DFT results

Formula	Space group	Case	Method	Remark	DOS near E_F (about ±0.4 eV) [states/eV per atom]
tetragonal Ir3Si	No. 140	Bi replacing Si, 12.5% Bi	DFT (PBEsol)	doubtful: the average over energy may be far from the value at the Fermi level itself, and can even change the other way	0.566
Cu3AsSe4	I-42m	Cl substituting for Se, 1 in 16	r2SCAN meta-GGA	-	0.382